Formula; Symmetry; Case; Method; Remark; Result
Sc₆Sb₂PS₃; C2/m; keeping the Sc₆As₂PS₃ lattice; r²SCAN; -; density of states within about 0.4 eV of the Fermi level 0.379 states/eV per atom
Sn2GeSi5; P-42m; +3% uniaxial strain along [110]; r²SCAN; -; "energy relative to the unstrained cell 8.229 meV/atom; uniaxial stress, positive in tension 3.660 GPa"
Heusler FeCo₂Ge; Fm-3m; -; PBEsol+SOC; -; "density of states within about 0.2 eV of the Fermi level 1.083 states/eV per atom; largest spin moment on one atom 2.799 μB; largest orbital moment on one atom, in size 0.073 μB"
Au₅In; C2/m; -; mBEEF; doubtful: it includes the strain energy of another functional's geometry; energy of formation -0.10 eV/atom
Y₂ScInN₄; Pmm2; uniaxial strain ε = -1.2% along [001]; r²SCAN; -; "lattice constant a 3.362 Å; lattice constant b 4.814 Å; lattice constant c 6.574 Å; density 6.144 g/cm³; mean distance to the nearest neighbour 2.322 Å; shortest distance from Y to its first shell of neighbours 2.340 Å"
MnIn₂; P4/mmm; -; r²SCAN; -; volume 22.7 Å³/atom
PbCdSn₂Sb₄; I-4; -; rev-vdW-DF2; -; energy of formation 0.11 eV/atom
Ga₂AlPAs₂; Imm2; -; r²SCAN; -; energy of formation -0.54 eV/atom